an intermediate of the gas-phase ligand exchange WHF5 + BH3 → WH2F4 + BH2F, singlet, with both the old and the new bonds; ωB97X-D3(BJ); r_B–F (bond formed during the reaction): 1.48 angstrom; B-F Mayer bond order (bond formed by the reaction): 0.68